Calculated properties

Formula, System, Functional, Remark, Result
amorphous HfO2 with 6.7 OH per 100 Å² of surface, "tetrakis(dimethylamido)hafnium adsorbed on a full inhibitor layer of CF3C2H4SH (bound by CF3C2H4SH + OH* → C3H4SF3* + H2O; 3.3 per nm²), 1.19 nm² supercell, gas pressure 10 Pa", transition-state theory on HSE06-D3(BJ)//r2SCAN+rVV10, not checked against measurements; one patch of a glass that a learned potential made; with estimated vibrations, "log10 θ_mol,eq (fractional, non-reactive) at 250 °C -8.3"
bare Cu(111), "tricarbonyl(trimethylenemethane)ruthenium adsorbed on a full inhibitor layer of 1,2,4-triazole (bound by triazole → C2H2N3* + ½ H2; 5.4 per nm²), 1.48 nm² cell, gas at 10 Pa", transition-state theory on r2SCAN+rVV10, not checked against measurements; with estimated vibrations, "log10 θ_mol,eq (fractional, non-reactive) at 250 °C -10.1"
α-cristobalite SiO2(101) with 4.9 Q³ silanols per nm², "reaction O-H* + Ru(tmm)(CO)3 → O-Ru(CO)3(tmm·H)* (Ru(tmm)(CO)3 = tricarbonyl(trimethylenemethane)ruthenium) at a full inhibitor layer of (dimethylamino)trimethylsilane (bound by SiMe3(NMe2) + H* → SiC3H9* + C2H7N; 2.5 per nm²), less one molecule per cell,, 1.63 nm² supercell, gas pressure 10 Pa", transition-state theory on ωB97M-V//r2SCAN+rVV10, not checked against measurements; with estimated vibrations, "Arrhenius activation energy for reaction from the adsorbed state (250 °C) 1.36 eV; log10 of the rate constant from the adsorbed state in s⁻¹ at 250 °C -1.0; log10 of the reverse rate constant in s⁻¹ at 250 °C -0.5; base-10 logarithm of the per-site forward rate in s⁻¹ at 250 °C, assuming no reverse reaction -7.8"
"F/TiN(111) (1 ML, adsorbed at the next-layer N sites)", "tetrakis(ethylmethylamido)hafnium adsorbed, lateral cell area: 0.93 nm²", r2SCAN+rVV10, not checked against measurements; crowded by its periodic images, ΔE_ads for the molecularly adsorbed state (negative = stable) -0.98 eV
Si(100) (2×1) reconstructed surface with every dimer atom capped by one H, "bis(acetylacetonato)dioxomolybdenum adsorbed, 2.36 nm² supercell, gas pressure 10 Pa", transition-state theory on r2SCAN+rVV10, not checked against measurements, "log10 θ_mol,eq (fractional, non-reactive) at 250 °C -7.2"
"amorphous TiO2 with 4.1 OH per nm², carrying the product of O-H* + MoOCl4 → O-MoOCl3* + HCl", "H2 adsorbed, 1.46 nm² cell, gas at 10 Pa", transition-state theory on HSE06-D3(BJ)//r2SCAN+rVV10, not checked against measurements; one patch of a glass that a learned potential made, "log10 θ_mol,eq (fractional, non-reactive) at 250 °C -7.3"
bare Ru(0001) surface, "reaction [C7H5O2]* + Ru(tmm)(CO)3 → [C7H5O2]Ru(tmm)(CO)2* + CO (Ru(tmm)(CO)3 = tricarbonyl(trimethylenemethane)ruthenium) at a full inhibitor layer of benzoic acid (bound by PhCOOH → C7H5O2* + ½ H2; 1.9 per nm²), lateral cell area: 1.57 nm²", r2SCAN+rVV10, not checked against measurements, ΔEr for forming the adsorbed products from the non-interacting reactants 0.69 eV; reaction energy between isolated reactants and isolated products 0.87 eV
bare Mo(110) surface, "reaction MoO2Cl2 → MoOCl2* + O* at a full inhibitor layer of 1-octanethiol (bound by OctSH → C8H17S* + ½ H2; 5.9 per nm²), less one molecule per cell,, 1.54 nm² supercell, gas pressure 10 Pa", transition-state theory on rev-vdW-DF2//r2SCAN+rVV10, "not checked against measurements; from a constrained structure, not a true saddle; its electronic state is in doubt; the inhibitors move aside, over an unknown barrier; the reference layer relaxed to a lower form; the top may be a constrained point on the way into the layer; with estimated vibrations", "log10 of the net turnover frequency in s⁻¹ at 250 °C, neglecting competing reactions -2.6; log10 of the net turnover frequency in s⁻¹ at 400 °C, neglecting competing reactions -2.2; log10 of the net turnover frequency in s⁻¹ at 550 °C, neglecting competing reactions -1.8"
bare Ta(110) surface, "reaction Ru(EtCp)2 → C14H17Ru* + H* (by C-H scission; Ru(EtCp)2 = bis(ethylcyclopentadienyl)ruthenium), lateral cell area: 1.23 nm²", r2SCAN+rVV10, -, dTS(C–H) of the bond cleaved in the reaction 1.50 Å; lower bound on the magnitude of the imaginary vibrational frequency at the transition state 1101 cm⁻¹
bare W(110) surface, "reaction [C6H6N]* + MoF6 → F* + [C6H6N]MoF5* at a full inhibitor layer of aniline (bound by aniline → C6H6N* + ½ H2; 2.7 per nm²), lateral cell area: 1.48 nm²", rev-vdW-DF2//r2SCAN+rVV10, not checked against measurements; an unconfirmed saddle, saddle-point energy relative to the isolated reactants -0.78 eV; activation energy from the adsorbed state 1.05 eV
"amorphous Si3N4 film surface with NH2 and NH site densities of 4.3 and 4.3 nm⁻², respectively", "bis(ethylcyclopentadienyl)ruthenium adsorbed on a full inhibitor layer of (3-aminopropyl)triethoxysilane (bound by APTES → SiC9H22NO3* + H*; 1.7 per nm²), lateral cell area: 1.16 nm²", r2SCAN+rVV10, not checked against measurements; one patch of a glass that a learned potential made; the reference layer relaxed to a lower form; the slab has a lower form, ΔE_ads for the molecularly adsorbed state (negative = stable) -0.91 eV
"distorted cubic TaN(100), bare", "reaction Ru(C6H6)(chd) → C12H13Ru* + H* (by C-H scission, on the surface's metal atoms; Ru(C6H6)(chd) = (benzene)(1,3-cyclohexadiene)ruthenium), 1.54 nm² supercell, gas pressure 10 Pa", transition-state theory on rev-vdW-DF2//r2SCAN+rVV10, this method missed its lab check on sticking probabilities; a higher saddle may lie on the way; a lower path may exist; a structure isn't fully relaxed; crowded by its periodic images; its electronic state is in doubt; the adsorbed molecule has a nearly broken bond; the ideal slab's distortion is peculiar to this cell, Arrhenius activation energy for reaction from the adsorbed state (250 °C) 1.55 eV; log10 of the rate constant from the adsorbed state in s⁻¹ at 250 °C 0.1
bare C54-TiSi2(001) vs. a-SiO2 (4.1 OH/nm²), "initial uptake of methoxo(methyl)bis(methylcyclopentadienyl)hafnium with no inhibitor, 10 Pa precursor partial pressure", transition-state theory on rev-vdW-DF2//r2SCAN+rVV10 (no better than guessing on published processes), "this method missed its lab check on sticking probabilities; first steps on ideal surfaces, not a film's selectivity; one patch of a glass that a learned potential made; the reference surface relaxed to a lower form; the slab has a lower form; this approach missed its lab check on selectivity; uptake on TiSi2(001) may be too high", log₁₀ of the uptake-rate ratio of TiSi2(001) to SiO2 at 150 °C 0.1; log₁₀ of the uptake-rate ratio of TiSi2(001) to SiO2 at 250 °C 0.9; log₁₀ of the uptake-rate ratio of TiSi2(001) to SiO2 at 350 °C 1.9
bare Ir(111) surface, "MoCl5 adsorbed on a full inhibitor layer of aniline (bound by aniline → aniline*; 1.3 per nm²), less one molecule per cell,, lateral cell area: 1.59 nm²", r2SCAN+rVV10, -, "d(Cl_ads–Ir_surf), shortest 2.41 Å; d(Mo_ads–Ir_surf), shortest 2.51 Å; height of the precursor's Mo relative to the undisturbed layer's topmost non-H atom 0.0 Å; adsorbate net charge from Bader analysis -0.78 e"
amorphous Al2O3 with 7.2 OH per nm², "reaction GeCl4 → GeCl3* + Cl* (with one of the surface's OH pulled off it and onto the Ge, so that the unit has no bond to the surface), 1.11 nm² cell", optB88-vdW//r2SCAN+rVV10, r2SCAN+rVV10 missed its lab check on barriers; a lower path may exist; one patch of a glass that a learned potential made; the saddle may be that of another motion; the slab has a lower form, saddle-point energy relative to the isolated reactants -0.04 eV
"Mo native oxide, modeled as a-MoO3 with 4.1 OH/nm²", "reaction C4H10O3P* + H2O → BuPO3H2 + OH* at a full inhibitor layer of butylphosphonic acid (bound by BuPO3H2 + OH* → PC4H10O3* + H2O; 3.4 per nm²), 1.46 nm² supercell, gas pressure 10 Pa", transition-state theory on rev-vdW-DF2//r2SCAN+rVV10, "r2SCAN+rVV10 missed its lab check on layers' densities and losses; from a constrained structure, not a true saddle; one patch of a glass that a learned potential made; with estimated vibrations", Arrhenius activation energy for reaction from the adsorbed state (250 °C) 1.31 eV; log10 of the rate constant from the adsorbed state in s⁻¹ at 250 °C 1.6; log10 γ (γ = reaction probability per collision) at 250 °C -10.9